DFT results

wurtzite GaN (P63mc), substitutional niobium impurity at the gallium site, charge +1, spin 1/2, about C1 symmetry, nucleus: Ga with 4 N at 1.93 to 1.98 Å, 3.16 Å from the atom with the most spin
functional: PBEsol on HSE06 geometries
remark: the isotropic part lacks core polarization
isotropic hyperfine parameter a(⁶⁹Ga): 93.3 MHz
⁶⁹Ga anisotropic hyperfine parameter b (A∥ = a + 2b): 2.72 MHz

Bi at the Σ13 (431)[-111] symmetric tilt grain boundary in fcc Cu, one solute atom per 0.98 nm²
functional: PBEsol
remark: only its sign in r2SCAN was checked against measurements
Rice-Wang strengthening energy per solute atom (positive = strengthening, negative = embrittling), solute in its most stable site on either fracture surface: -1.60 eV

atomic I on Si-terminated Mo3Si(110) with 6.7 I per nm² preadsorbed, 1.35 nm² surface supercell
functional: rev-vdW-DF2
q_ads (Bader): -0.34 e
ΔΦ_ads: 0.08 eV
wavenumber of the stiffest harmonic adsorbate mode: 86 cm⁻¹

non-crystalline Ga-Zn oxide of metal composition Ga:Zn = 2:1, O atom (bonded to 2 Ga and 1 Zn; to 2 Ga and 2 Zn without the defect; 2.83 Å from the defect) at an O vacancy (charge 0; the missing O was bonded to 2 Ga and 2 Zn; nearest metals Zn at 2.1 Å, Ga at 2.2 Å, Ga at 2.2 Å, Zn at 2.3 Å and Ga at 3.5 Å)
functional: r2SCAN
remark: not checked against measurements; a learned potential made the glass; with the core hole its sign may differ
initial-state O 1s core-level binding energy shift relative to the O average in the defect-free film: 0.17 eV
O 1s binding energy shift in the initial-state approximation, relative to the same atom without the defect: 0.21 eV